First-principles data

Q: What does HSE give for Tc_i in diamond cubic silicon (space group Fd-3m, no. 227) (charge 0, spin 1/2, about D2d symmetry, nucleus: Si with 4 Si at 2.36 Å, 5.93 Å from the atom with the most spin, mean of 8 alike) (remark: sensitive to the k-mesh; the isotropic part lacks core polarization)?
A: The ²⁹Si A-tensor principal component of least magnitude is -7.02 MHz, the ²⁹Si A-tensor principal component of second-largest magnitude is -7.23 MHz and the largest-magnitude principal component of A(²⁹Si) is -8.72 MHz.